AlN, zinc–vacancy complex (Zn_Al–V_N), in its lowest form at each charge / HSE06 (remark: not checked against measurements) / (1+/0) donor level above the valence band 1.44 eV / ∂(ε(+1/0) − E_VBM)/∂P -29 meV/GPa / pressure derivative of the (+1/0) level depth below the conduction-band minimum 73 meV/GPa
HfO2 in the tetragonal P42/nmc structure with Gd replacing 6.25% of the cations, charge-balanced by vacancies on 1.56% of the O sites, clamped to the polar phase's (111) plane at +1% biaxial strain, in its own lowest orientation, one quasi-random Hf30Gd2O63 cell / GGA-PBEsol (remark: the same calculation in r2SCAN+rVV10 missed its lab check; the tetragonal cell is distorted, and is tetragonal only on average) / ⟨ε^S⟩, static relative permittivity 31.0 / static permittivity normal to the film at fixed strain, with its fourfold axis at about 55° to the film's normal 28.0 / minimum principal static dielectric constant (clamped, constant strain) 20.8 / intermediate principal static κ at fixed strain 32.4 / largest principal static relative permittivity ε^S 39.8
gaseous SiI3, name: triiodosilyl radical / ωB97M-V//ωB97X-D3(BJ) / I 5p weight in the excess-electron MO of the relaxed anion 50 % / Si 3p weight in the excess-electron MO of the relaxed anion 25 % / Si 3s weight in the excess-electron MO of the relaxed anion 23 % / r_rms of the extra electron's orbital in the relaxed anion 2.4 angstrom
OH-terminated α-cristobalite SiO2(101) bearing 4.9 single Si–OH groups per square nanometer, surface O atom (bonded to H, and to C of the adsorbate; accepting an H bond from O, donating an H bond to O; 1.3 Å above the adsorbate-free surface's top heavy atom) beside reacted butanal (turned into C4H9O2 (with OH from the slab, on Si)), coverage 0.61 per nm² / HSE06 ΔSCF on r²SCAN+rVV10 geometries (remark: its lab check passed, but had no case like this; other products may be lower) / O 1s binding energy (referenced to the vacuum level of the adsorbate-free surface, calibrated to one measured line) 538.50 eV / ΔBE(O 1s) vs. the substrate peak 0.54 eV
(001) face of bare monoclinic WO3, ordered monolayer of the carboxylic acid C7H6O2 (R-COOH → RCOO* + H*, R = phenyl, H* on a surface anion) / r²SCAN+rVV10 on rev-vdW-DF2 geometries (remark: not checked against measurements; a small difference, which magnifies errors; at one density or more, protons moved, so the layer isn't quite the equation's product) / reaction energy per additional molecule as coverage goes from 1.84 to 3.69 nm⁻² (negative if favourable) -1.8 eV
gas-phase dissociative electron attachment e⁻ + NbO(OMe) → Nb(OMe) + O⁻ / B2GP-PLYP-D3(BJ)//ωB97X-D3(BJ) (remark: not checked against measurements) / thermochemical threshold at 0 K 6.36 eV
TaN [P-6m2], random substitution of nitrogen by carbon, 11.8 per 100 lattice sites, or 24% of the N sites / GGA-PBEsol / root-mean-square displacement of atoms from their ideal lattice positions 0.02 angstrom / largest principal strain against the perfect crystal at equal volume (in any cell, uncertain by up to 2 points) 0.8 %
pristine NiAl(110), O atom (bonded to S, and to Al of the surface) of intact adsorbed SO2, coverage 1.08 per nm² / r²SCAN ΔSCF on r²SCAN+rVV10 geometries (remark: its lab check passed, but had no case like this) / binding energy of the O 1s photoemission line (zero at the Fermi level, calibrated using one measured line) 530.90 eV
ferroelectric HfO2 (space group Pca2_1) with yttrium on 12.5% of the cation sites filling contiguous a-normal cation layers in succession and compensated by vacancies on 3.12% of the oxygen sites, stress-free, Hf28Y4O62 cell, uniform polarization reversal with the polar and spacer layers swapping roles / r²SCAN+rVV10 (remark: this method missed its lab check; real films switch at far lower fields) / intrinsic coercive field from the maximum slope of the switching path, forward 9.7 MV/cm / intrinsic Ec from the steepest slope of the path (backward) 8.8 MV/cm
3C-SiC, oxygen–oxygen complex (O_C–O_C), in its lowest form at each charge / DD-r²SCAN (remark: not checked against measurements) / lowest of the three principal elastic dipole components, charge +2, Fermi level pinned to the VBM (positive = lattice dilation) -17.6 eV / intermediate principal value of the elastic dipole tensor (positive = expansive) for charge state +2, Fermi level at the VBM -6.0 eV / largest principal value of the elastic dipole tensor in charge state +2 with the Fermi level at the VBM (positive for lattice expansion) 27.7 eV
SiGe:Al (F-43m, [Al] = 1.5×10²¹ cm⁻³, 6.25% of the Ge sublattice), ordered alloy, periodic array of neutral dopants, at the undoped r2SCAN lattice, no spin-orbit coupling / HSE06 on r²SCAN geometries (remark: not checked against measurements) / conduction valley offset ΔEL from the band edge (undoped host) 0.426 eV / L-valley energy relative to the conduction band edge (doped minus undoped) 0.074 eV
Zn-doped wurtzite BeO with Zn on 41.7% of cation sites, stress-free, one quasi-random Be28Zn20O48 cell / HSE06 (remark: this method missed its lab check) / calculated band gap (counting any defect levels) 4.9 eV
fluorine substituting for oxygen in amorphous indium gallium zinc oxide (In:Ga:Zn = 3:2:1), at an O site originally bonded to Ga at 1.88 Å, Zn at 2.15 Å, In at 2.17 Å, Ga at 2.25 Å / HSE06 (relaxed in HSE06) (remark: a learned potential made the glass; not checked against measurements; one site in one model) / energy change on filling the oxygen vacancy from ½F2 (charge 0 before and +1 after, Fermi level at the conduction band edge, negative if favourable) -3.92 eV / energy change on filling the oxygen vacancy from ½F2 (charge +2 before and +1 after, Fermi level at the conduction band edge, negative if favourable) -4.41 eV
HfO2:Ta,N (P21/c monoclinic) with 12.5% cation-site Ta and 6.25% anion-site N, stress-free, one quasi-random Hf28Ta4O60N4 cell / HSE06 on r²SCAN+rVV10 geometries (remark: not checked against measurements) / shift of the highest occupied level from its position in the polar Pca2_1 phase, using anion alignment -0.17 eV / conduction-band offset relative to the polar Pca21 phase (anion-aligned) -0.02 eV
an isolated pair of neutral Ni and Cs atoms, lowest electronic state found, relative to the separate atoms / scalar-relativistic Hartree-Fock (remark: not checked against measurements) / pair potential V(r) at r = 0.7 Å 720.2 eV / pair potential V(r) at r = 0.8 Å 435.1 eV / pair potential V(r) at r = 0.9 Å 263.4 eV / pair potential V(r) at r = 1 Å 161.7 eV / pair potential V(r) at r = 1.1 Å 101.6 eV / pair potential V(r) at r = 1.2 Å 65.49 eV
gaseous WCl5(PH3) / ωB97M-V//PBE0-D3(BJ) / ground-state spin multiplicity (2S+1) 2
cross-layer Mo_TeV_Te complex in suspended monolayer 2H-MoTe2 / rev-vdW-DF2 (remark: such values missed their lab check) / (2+/1+) double donor level above the valence band -0.46 eV / (2+/1+) double donor level below the conduction band 1.57 eV / absolute (+2/+1) transition level (vacuum level = 0) -5.54 eV / (1+/0) donor level above the valence band 0.04 eV / (1+/0) donor level below the conduction band 1.06 eV / absolute (+1/0) transition level (vacuum level = 0) -5.04 eV
S at the (10-11)[1-210] symmetric tilt grain boundary in hcp Ru, 1.52 solute atoms per nm² / RPBE (remark: the same calculation in r2SCAN missed its lab check) / minimum segregation energy over all sites, relative to the most stable bulk Ru site (negative if bound) -0.96 eV
atomic O adsorbed on hydroxylated monoclinic ZrO2(001), with 7.5 bridging OH per nm², coverage 0.93 per nm² / ωB97M-V//r²SCAN+rVV10 (remark: not checked against measurements; a bond of the surface opens) / adsorption energy, negative when adsorption is favourable -2.16 eV / energy of adsorption from half an isolated O2 molecule 0.52 eV
fcc Cu(111) / about 10 Å of melt-quenched Ta / fcc Cu(111) junction, the lowest in energy of 3 small samples, listed from the bottom up, close-packed rows parallel, the two leads aligned / r²SCAN (remark: a learned potential made the glass; the film is partly ordered) / mean Bader charge of the interlayer's Ta atoms 0.14 e
BH(ads) on Mo(111), 1.2 nm² cell / RPBE//rev-vdW-DF2 / average formation energy per adsorbate at a coverage of 0.8 nm⁻², relative to gas-phase BH3 and H2 -1.50 eV / average formation energy per adsorbate at a coverage of 5.8 nm⁻², relative to gas-phase BH3 and H2 -1.92 eV / average formation energy per adsorbate at a coverage of 8.3 nm⁻², relative to gas-phase BH3 and H2 -1.88 eV / average formation energy per adsorbate at a coverage of 11.6 nm⁻², relative to gas-phase BH3 and H2 -1.81 eV / average formation energy per adsorbate at a coverage of 14.1 nm⁻², relative to gas-phase BH3 and H2 -1.65 eV / average formation energy per adsorbate at a coverage of 17.5 nm⁻², relative to gas-phase BH3 and H2 -1.53 eV
amorphous InGaZnO4 of low density (4.75 g/cm³), Ga atom (bonded to 4 O; 3.26 Å from the defect) at an O vacancy holding one H (charge +1; as H on metal; the missing O was bonded to 1 Ga and 2 Zn; nearest metals Ga at 1.8 Å, Zn at 2.1 Å, Zn at 2.8 Å, In at 3.1 Å and Ga at 3.7 Å) / HSE06 on r²SCAN geometries (remark: such values missed their lab check; a learned potential made the glass) / ⁷¹Ga C_Q 21.5 MHz
amorphous In-Ga-Zn oxide (In:Ga:Zn = 2:3:1), O atom (of a hydroxyl; neighbours Ga at 1.85 Å (which has 4 O), In at 2.21 Å (6 O); H at 1.000 Å; 1.0 Å from the defect) at interstitial H (charge +1; as a hydroxyl; nearest metals Ga at 2.4 Å, In at 2.6 Å, In at 2.9 Å, Zn at 3.0 Å and Ga at 3.1 Å) / r²SCAN (remark: such values missed their lab check; a learned potential made the glass; includes a lasting rearrangement of the glass) / ¹⁷O quadrupolar coupling constant C_Q 6.50 MHz / asymmetry parameter η of the electric field gradient tensor 0.41
the gas-phase dissociative electron attachment e⁻ + SnCl4(py) → SnCl3(py) + Cl⁻, py: pyridine / ωB97M-V//ωB97X-D3(BJ) (remark: not checked against measurements) / thermochemical threshold at 0 K -0.19 eV